PBEsol+D3(BJ) predicts that the (100) surface of KBH4 in P42/nmc (7.0 Å film) has an E_vac − E_VBM of 6.23 eV. HISS predicts that In3As2Sb in Cmc21 has an electron effective mass of 0.03 mₑ. DFT-PBEsol predicts that a neutral Si vacancy (next to 3 Ti and 3 W) in WTi2C2Si in P3m1 (48-atom cell) has an electronic DOS in a window of about ±0.4 eV centered on the Fermi energy of 0.389 states/eV per atom. DFT (LDA) gives the (100) face of CoNiZr4 in I422, No. 97 (d_slab = 12.7 Å) an electronic DOS in a window of about ±0.2 eV centered on the Fermi energy of 1.286 states/eV per atom. DFT-PBEsol predicts that a neutral Ba vacancy in Ba2Li3N4Nb in C2/c, No. 15 (60-site supercell) has a M_tot per cell of 2 μB and a largest single-site spin moment (m_max) of 0.199 μB. TM gives the (100) face of Al2MgZn2 in I4/mmm, No. 139 (d_slab = 9.7 Å) a WF of 4.22 eV. DFT-HSE06 gives As2H3K3Na3P in R3, No. 146 a formation energy from the elements of -0.37 eV/atom. DFT-PBEsol predicts that Ag2Ga3Sn3 in C222, No. 21 has a formation energy from the elements of 0.06 eV/atom. DFT-r2SCAN gives neutral Ti on the Mg site in Cu4MgTi in P4/mmm, No. 123 (relative to the pure elements, supercell of 24 atoms) a formation energy E_f of -0.28 eV. DFT-HSE06 gives a Rh-for-vanadium substitution in ilmenite-type CuO3V in R-3, No. 148 (site fraction 1/8) (remark: doubtful: the cell isn't fully relaxed) a calculated largest gap near E_F of 1.455 eV and a calculated energy gap between occupied and unoccupied states of 0.000 eV. HSE03 gives the (100) face of Bi3Ca2In2 in C2/m, No. 12 (d_slab = 8.1 Å) a WF of 3.79 eV. DFT-PBEsol gives the (311) face of α-polonium (d_slab = 5.0 Å) a calculated band gap E_g of 0.00 eV. Experimentally, bulk Po (Pm-3m) has a band gap of 0 eV (metallic, no gap). DFT-HSE06 predicts that a neutral Ga vacancy in GaPtSi in F-43m, No. 216 (48-site supercell) (remark: doubtful) has an electronic DOS in a window of about ±0.4 eV centered on the Fermi energy of 0.361 states/eV per atom. MGGAC predicts that the (110) face of antifluorite magnesium germanide (d_slab = 6.7 Å) has an E_vac − E_VBM of 4.29 eV. DFT-r2SCAN gives FeNbScSi2 in C2/m, No. 12 a formation energy from the elements of -0.60 eV/atom. HSE06+D3(BJ) gives a Zn-for-Bi substitution in skippenite (Bi2Se2Te) (site fraction 1/14) a calculated energy gap between occupied and unoccupied states of 0.000 eV. DFT-PBEsol gives a Cl-for-B substitution in AlB2-type yttrium diboride (site fraction 1/16) an electronic DOS in a window of about ±0.4 eV centered on the Fermi energy of 0.269 states/eV per atom. WC predicts that Hf2Ru in I4/mmm, No. 139 has an electronic DOS in a window of about ±0.4 eV centered on the Fermi energy of 0.996 states/eV per atom. DFT-HSE06 gives the (001) surface of AgPbAsS3 in P21/c (10.9 Å film) a calculated direct gap E_g,dir of 2.462 eV. DFT-HSE06 gives a neutral Ti vacancy in Al3Sc4Ti in P4/mmm, No. 123 (relative to the pure elements, supercell of 32 atoms) (remark: doubtful: it includes the strain energy of another functional's geometry) a formation energy E_f of 0.69 eV. DFT-r2SCAN predicts that a neutral Sb vacancy in Al2Ga2P3Sb in P3m1, No. 156 (relative to the pure elements, supercell of 32 atoms) (remark: doubtful) has a formation energy E_f of 2.17 eV. DFT-HSE06 predicts that an As-for-S substitution (4-fold site) in BiBrCaS2 in C2/m, No. 12 (site fraction 1/12) (remark: doubtful) has a calculated largest gap near E_F of 1.382 eV. DFT-HSE06 predicts that the (001) face of AgCr2S4 in C2/m, No. 12 (d_slab = 5.3 Å) (remark: doubtful) has a largest single-site spin moment (m_max) of 0.814 μB. MACE-MPA-0 (machine-learned potential) gives a Se-for-As substitution (site 4 of 4) in As4Ga3In3Sb2 in Pm, No. 6 (site fraction 1/8) a substitution energy E_sub of -0.08 eV.